Computed values

CoMn3Si [P213, no. 198], (001) face, thickness t = 6.0 Å | GGA-PBEsol (remark: doubtful) | mean distance to the closest neighbouring atom 2.321 angstrom | separation of the film's two opposite outermost atomic planes 5.447 angstrom | shortest nearest-neighbor distance 2.191 angstrom
AsCdNa [Pnma, no. 62], (010) face, thickness t = 8.9 Å | HSE06 hybrid DFT | E_vac − E_VBM 4.15 eV
orthorhombic barium orthosilicate, Rb_Ba (7-fold site), 1/8 substitution | SCAN (remark: doubtful: it includes the strain energy of another functional's geometry) | ΔE_sub 5.14 eV
Hf2S4Se2V [P-3m1, no. 164] | PBEsol+DMFT | maximum PM-phase persistent d-shell moment 0.890 Bohr magnetons | largest unscreened (instantaneous) d-shell local moment 1.967 Bohr magnetons
LaP2Y [R-3m, no. 166] | MACE-MPA-0 (machine-learned potential) | lowest ω_opt(Γ) (< 0 if imaginary) 108.8 cm-1
HgSe2Te3Zn4 [Cm, no. 8], neutral H_i, 30 atoms/cell | OFR2 | calculated gap between the highest occupied and lowest unoccupied levels 0.000 eV
Ag3AuZn [Cm, no. 8] | optB86b-vdW | DOS near EF (about ±0.4 eV) 0.278 states/eV per atom
Ga8S3SeTe4 [Pm, no. 6], neutral H_i, 32 atoms/cell | HSE06+D3(BJ) | calculated gap between the highest occupied and lowest unoccupied levels 0.000 eV
MgBe2S3 [Cc], (010) surface, 5.5 Å film | GGA-PBEsol | specific surface energy 0.68 J m-2
VOF (vanadium(III) oxyfluoride) [Pnma, no. 62], (001) face, thickness t = 10.3 Å | HSE06 hybrid DFT | calculated VBM–CBM gap 1.66 eV
Mg3ZnO4 [Imm2] | r2SCAN meta-GGA | unit cell dimension a 3.478 angstrom | unit cell dimension b 8.473 angstrom | c-axis lattice parameter 6.009 angstrom
CdPb4Te5, film, in (100) orientation,, thickness ≈ 8 Å, indexed as {322} in the underlying cubic cell, S substituted for the outermost Te | HISS | calculated VBM–CBM gap 0.99 eV
LaPPt2Sn [P4/nmm, no. 129], (110) face, thickness t = 8.9 Å | PET-OMat-S (machine-learned potential) | specific surface energy 0.77 J m-2
IrO6Sr4 [R-3c, no. 167], As_O, 1/24 substitution | r2SCAN meta-GGA | net magnetic moment of the simulation cell (spin only) 3 Bohr magnetons | largest atomic spin magnetic moment 0.534 Bohr magnetons
Te4Ti2Zr [C2/m, no. 12] | GGA-PBEsol | average volume per atom 24.3 Å^3/atom
CGe3Si [Cm, no. 8], B_C (next to 3 Ge and 1 Si), 1/6 substitution | BLYP (remark: doubtful: it includes the strain energy of another functional's geometry) | ΔE_sub -0.94 eV
BaCoO8V2 [P-3, no. 147], (10-10) face, thickness t = 4.5 Å | DFT-LDA (remark: doubtful: the gap is so narrow that the bands may be crossed or inverted) | calculated VBM–CBM gap 0.04 eV
CuSbTe [Pnma, no. 62], (100) face, thickness t = 12.8 Å | HSEsol | calculated VBM–CBM gap 0.67 eV
TaNbSi [Fmmm] | r2SCAN meta-GGA | unit cell dimension a 5.077 angstrom | unit cell dimension b 8.733 angstrom | c-axis lattice parameter 8.744 angstrom
Ge7Sn [Pm, no. 6], P_Ge (site 14 of 14), 7.14% P doping | r2SCAN meta-GGA | unit cell dimension a 7.089 angstrom | unit cell dimension b 4.130 angstrom | c-axis lattice parameter 13.27 angstrom | average bond length at the dopant site (4 nearest neighbors) 2.463 angstrom | relative change in volume per atom -0.124 %
CdO8Zn7 [P3m1, no. 156], neutral V_Zn (site 6 of 7), relative to the pure elements, supercell of 64 atoms | r2SCAN+D4 | formation energy E_f 6.09 eV
TaMo3Se6Te2 [P-6m2], In substituting for Mo (site 1 of 2), 1 in 12 | r2SCAN+rVV10 (remark: doubtful: the cells may differ in a second way, such as a distortion that only some of them made, so their differences needn't come from the stated change) | DOS near EF (about ±0.4 eV) 0.406 states/eV per atom
HgSSeTeZn2 [Cm, no. 8] | HSE06 hybrid DFT (remark: doubtful: it includes the strain energy of another functional's geometry) | mixing energy relative to HgZn2SSe2 and HgZn2STe2 in the P3m1 structure 5.623 meV/atom
AgF6NiRb2 [Fm-3m, no. 225] | optB88-vdW | calculated VBM–CBM gap 0.00 eV